Simulation summary

| formula | symmetry | case | theory | result |
|---|---|---|---|---|
| K2CdSiTe4 | I-42m | under biaxial strain of +1% in the (110) plane | HSE06 hybrid DFT | calculated bandgap energy 1.9 eV |
| BiAsTe | Pnma | - | DFT (PBEsol) | atomic volume 28 A^3/atom |
| Ti2CdI4 | C2/m | under biaxial strain of +1.6% in the (001) plane | SOGGA | atomic volume 32 A^3/atom |
| Mn2Rh3Sb | P-3m1 | under biaxial strain of -1.5% in the (0001) plane | DFT (PBEsol) | calculated bandgap energy 0.0 eV |
| AlSiO3 | P-31m | - | AM05 | me* 1.07 m0 |
| ferric antimonate (FeSbO4) | I41md | - | GAM | E_form -1.2 eV atom⁻¹ |
| TiFe2In | P4/mmm | spins parallel | HSE06 hybrid DFT | total magnetic moment per atom 1.0 μB per atom |
| BaSrAg2Au2Sn2Se8 | P2 | under biaxial strain of -1% in the (001) plane | PET-MAD-S 1.6 (machine-learned potential) | atomic volume 28 A^3/atom |
| Pt4CoCu5 | C2/m | - | r2SCAN meta-GGA | atomic volume 13 A^3/atom |
| C10H18Br2N4S2Sn | P-1 | - | SCAN0 | calculated minimum direct energy gap 5.471 eV |
| TaNb2Mo2W6 | Cm | -3% biaxial strain in (100), no Poisson relaxation | HSE06 hybrid DFT | calculated bandgap energy 0.0 eV |
| Ir5NiCu4 | P3m1 | - | HSEsol | near-Fermi-level density of states (DOS, window half-width ≈ 0.2 eV) 0.677 states/eV per atom |